Simulation summary

[LAK with a full core hole on r2SCAN geometries] low-density amorphous structure of InGaZnO4 at 5.53 grams per cubic centimetre, O atom (neighbours Zn at 1.82 Å (which has 3 O), Zn at 1.90 Å (4 O), In at 2.14 Å (5 O)), non-defective cell, melt-quench realization 2, spectrum broadened by 1 eV, photon energies calibrated using the experimental ZnO peak (remark: not checked against measurements; a learned potential made the glass): O K-edge absorption cross section at the 1st of 3 peaks = 1.22 Mb, σ_peak (O K-edge, 2nd of 3 peaks) = 0.67 Mb, σ_peak (O K-edge XAS, peak 3 of 3) = 0.58 Mb
[LAK on r2SCAN geometries] InGaZnO4 (R3m) with Zr on 11.1% of the Zn sites (1.4×10²¹ cm⁻³), crystal with Ga and Zn in separate layers, periodic array of neutral dopants, at the undoped r2SCAN lattice, no spin-orbit coupling (remark: not checked against measurements): Fermi energy measured from the bottom of the conduction band = 1.793 eV
[r2SCAN+rVV10] monoclinic (P21/c) HfO2 with Se on 6.25% of the anion sites, fully relaxed Hf32O60Se4 supercell (remark: not checked against measurements): relative energy with respect to the ferroelectric Pca2_1 phase = -50.8 meV per formula unit
[dielectric-dependent range-separated hybrid r2SCAN] Mo-site Ru in free-standing 2H-MoSe2 single layer (remark: such values missed their lab check): (+/2+) double donor level above the valence band = 0.20 eV, (+/2+) double donor level below the conduction band = 2.24 eV, ε(+2/+1) vs. vacuum = -5.79 eV, (0/+) donor level above the valence band = 1.04 eV, (0/+) donor level below the conduction band = 1.40 eV, ε(+1/0) vs. vacuum = -4.95 eV
[r2SCAN+rVV10] NH3 adsorbed on amorphous Si3N4 with 4.3 NH2 and 4.3 NH per nm², molecular adsorption, coverage 0.86 nm⁻² (remark: one small patch, and a learned potential made the glass; the surface is metastable, as it has a lower form): net Bader charge of the adsorbate = 0.00 e, adsorption-induced change in vacuum level, ΔE_vac = -0.35 eV
[optB88-vdW//rev-vdW-DF2] the reaction Ir(C2H4)* → Ir* + C2H4* on Ir(111) (remark: the same calculation in rev-vdW-DF2 missed its lab check): activation energy from the adsorbed reactant = 1.12 eV
[r2SCAN+rVV10] wurtzite GaN alloyed with Lu at 16.7% of the cation sites, (0001) film, εxx = εyy = +2%, single SQS cell (Ga40Lu8N48): average Bader charge of Ga = 1.64 e, average Bader charge of Lu = 1.97 e, average Bader charge of N = -1.69 e
[PBEsol] tetragonal ZrO2 (P42/nmc) with cation sites 6.25% occupied by Si and O sites 1.56% vacant, uncompensated, σ = 0, single SQS configuration, Zr30Si2O63 (remark: the same calculation in r2SCAN+rVV10 missed its lab check): relative energy with respect to the ferroelectric Pca2_1 phase = -29.5 meV per formula unit